Simulation summary

| crystal | space group | system | theory | remark | surface energy [J/m^2] |
|---|---|---|---|---|---|
| BaSrCoN2 | C2/m | (20-1) surface | r²SCAN | - | 0.5 |
| SrFeSbO6 | P312 | (10-12) surface | r²SCAN | may be polar | 1.1 |